Computed values

With DFT-LDA, we obtain for SbTe5 (P2/m) a computed Eg of 0.00 eV.